Simulation summary

- C₃Ge₅ [P4̄3m]: MACE-MPA-0 (machine-learned potential) bulk modulus B 178 GPa
- AgCuLa₂Sb₄ [P4̄m2], neutral silver antisite on the antimony site (site 2 of 3), relative to the pure elements, supercell of 32 atoms: SevenNet-0 (machine-learned potential) ΔE_f 0.48 eV
- hexagonal cadmium telluride, neutral vacancy on the cadmium sublattice, 36-atom supercell: DFT (PBEsol) average outward relaxation of the first-neighbor shell around the defect -0.277 angstrom, maximum host-atom displacement Δr_max 0.304 angstrom
- C₂LiNa [Imm2], magnesium replacing lithium, 1 in every 8 substituted: DFT (PBE) lattice parameter a 3.983 angstrom, unit cell dimension b 5.076 angstrom, unit-cell edge length c 6.238 angstrom, avg. dopant–NN distance (2 neighbors) 2.225 angstrom, change in average atomic volume 1.728 %